Computed values

With PET-MAD-S 1.6 (machine-learned potential), we obtain for HfC (P63/mmc) a cell volume per atom of 13.2 Å3/atom.

With DFT-HSE06, we obtain for monoclinic AlAs2Bi2Ga2In (Pm, #6) (on the lattice of InAlGa2As2Sb2) (remark: doubtful: the step to a band edge, which was taken from another method's bands, may not hold here) a calculated band gap of 0.00 eV.